Computed values

Within vdW-DF-cx, monoclinic aluminium niobate [C2/m] is found to have a calculated smallest direct gap of 3.760 eV.